compound	symmetry	system	functional	remark	result
SnGeSeTe	R3m, #160	+1% uniaxial strain along [0001]	DFT-LDA	-	elastic strain energy 0.325 meV per atom; σ_uniaxial (tensile > 0) 0.401 GPa
Cu2Ni	I4/mmm	-	WC	doubtful	electronic density of states near the Fermi level (within about 0.2 eV) 0.682 states/eV per atom
PdCo2NiO4	P2/m, #10	-1.5% biaxial strain in the (100) plane	DFT (PBE)	-	atomic volume 10.0 Å^3/atom
NaLiNb2O6	R3, #146	-	DFT (PBEsol)	-	calculated min. direct gap 3.025 eV